Computed values

GaInPSb (space group P3m1, no. 156) | HSE06 | calculated smallest direct gap 0.563 eV
ZnCd$_4$Se$_2$Te$_3$ (space group R3m, no. 160), at the lattice parameters of Hg$_4$ZnSe$_2$Te$_3$ | PBEsol (remark: doubtful: the gap is so narrow that the bands may be crossed or inverted) | calculated smallest direct gap 0.089 eV
Cd$_2$BeTe$_3$ (space group P3m1, no. 156), (0001) biaxial strain, ε = -2.4% | GW (G0W0@r2SCAN) | calculated smallest direct gap 1.926 eV
SnScRbBr$_6$ (space group P312, no. 149) | HSE06 | calculated smallest direct gap 3.708 eV
Be$_2$SbN$_3$ (space group Cmc2$_1$, no. 36) | evGW0@r2SCAN | calculated smallest direct gap 3.484 eV
MoLaN$_3$ (space group Ama2, no. 40) | HSEsol | calculated smallest direct gap 1.880 eV
SrP (space group Immm, no. 71) | vdW-DF3-opt2 (remark: doubtful: the gap is so narrow that the bands may be crossed or inverted) | calculated smallest direct gap 0.439 eV
CdMgO$_2$ (space group R-3m, no. 166) | WC | calculated smallest direct gap 1.813 eV
In5Al3Sb8 (space group Cm) | LDA (remark: doubtful: the gap is so narrow that the bands may be crossed or inverted) | calculated smallest direct gap 0.090 eV
GaPdHfLi (space group F-43m, no. 216) | HSE06 | calculated smallest direct gap 1.842 eV
SnHfSr$_2$O$_6$ (space group C2/m, no. 12), at the lattice parameters of Sr$_2$TiSnO$_6$ | HSE06 | calculated smallest direct gap 6.667 eV
Li2AgBiBr6 (space group R3), +3% biaxial strain in the (0001) plane | HSE06 | calculated smallest direct gap 3.942 eV